Computed values

HSE06 predicts that neutral H in an interstitial position in Co$_{6}$ZrSi$_{4}$ (space group P$\bar{6}$m2, #187) (33-atom cell, from the pure elements) (remark: doubtful: it includes the strain energy of another functional's geometry) has a defect formation enthalpy ΔH$_{f}$ of 0.56 eV.
optB88-vdW gives substitutional W on the Nb site in NbSe$_{2}$Cl$_{2}$ (space group P$\bar{1}$, #2) (1 in 6) a calculated largest E$_{g}$ near the Fermi energy of 0.486 eV and a calculated occupied-unoccupied gap of 0.032 eV.
r2SCAN predicts that La substituting for Y in MgY2Ag5 (space group I4/mmm) (1 in 8) has a density of states within about 0.4 eV of the Fermi energy of 0.518 states/eV per atom.
r2SCAN gives the (1 1 0) surface of Ir$_{2}$InGa (space group P4/mmm, #123) (10.5 Å film) an average nearest-neighbour interatomic distance of 2.624 Å, a film thickness measured between the outermost atomic centers of 9.002 Å and a shortest interatomic distance d$_{min}$ of 2.524 Å.